DFT (r2SCAN) gives WMoN2 [P-3m1] (-1.5% biaxial strain in the (0001) plane, other dimensions held) a density of states within about 0.2 eV of the Fermi energy of 0.420 states/eV per atom and a mean Fermi speed of 7.687 10⁵ m/s.
DFT (r2SCAN) predicts that PtPdSi [#194] has a density of states within about 0.2 eV of the Fermi energy of 0.507 states/eV per atom.